ScTiCu$_{4}$ZnAl (#123)
functional: r2SCAN meta-GGA
ε$_{2}$^inter(0.5 eV): 35
ε$_{2}$^inter(0.75 eV): 35
ε$_{2}$^inter(1 eV): 36
ε$_{2}$^inter(1.25 eV): 29
ε$_{2}$^inter(1.5 eV): 20
ε$_{2}$^inter(2 eV): 12

Mg$_{7}$Zn$_{5}$ (#12)
functional: r2SCAN meta-GGA
average Mg Bader charge: 1.41 e
average Zn Bader charge: -1.98 e

TlHg$_{2}$InCl$_{4}$ (#1)
functional: r2SCAN+rVV10
DOS effective mass m$_{d}$* of the conduction band: 1.5 m0
effective DOS N$_{c}$ (T = 300 K): 4.6e+19 cm⁻³
E$_{CB2}$ − E$_{CB1}$: 0.79 eV
hole effective mass: 0.57 m0
hole DOS effective mass: 0.87 m0
effective DOS N$_{v}$ (T = 300 K): 2e+19 cm⁻³

CmAt$_{2}$ (#160)
functional: r2SCAN+rVV10
Cm magnetic moment: 7.27 μ_B

Ag$_{3}$PO$_{4}$ (#31)
functional: r2SCAN meta-GGA
bandgap (r2SCAN, SOC not included): 0.69 eV

L21 YAu$_{2}$In
functional: r2SCAN meta-GGA
intensity reflection coefficient at 450 nm: 51 %
intensity reflection coefficient at 550 nm: 76 %
intensity reflection coefficient at 633 nm: 80 %
intensity reflection coefficient at 650 nm: 81 %

K$_{2}$TlPuBr$_{6}$ (#14)
functional: r2SCAN+U
absolute value of the spin moment μ$_{S}$ at the Pu site (SOC included): 4.64 μ_B
total m$_{s}$ (with SOC): 4.85 μB per formula unit

RbKThBr6 (P-31c)
functional: r2SCAN+rVV10
electron occupation of the 4p subshell per rubidium atom: 6.0
VBM-referenced center of mass of the occupied Rb 4p partial DOS: -8.85 eV
electron occupation of the 3p subshell per potassium atom: 6.0
VBM-referenced center of mass of the occupied K 3p partial DOS: -11.52 eV
electron occupation of the 6d subshell per thorium atom: 2.1
electron occupation of the 5f subshell per thorium atom: 0.6